DFT results

Compound	Symmetry	Case	Functional	Remark	Specific surface energy [J m⁻²]
Co8Cu	I4/mmm	(001) surface, 3.5 Å film	HSE	doubtful: it includes the strain energy of another functional's geometry	1.7